Simulation summary

monoclinic Na2Au2SnPbO4 (C2, no. 5); DFT (PBEsol); mean distance d_avg of the 2 nearest atoms from the Na site: 2.407 Å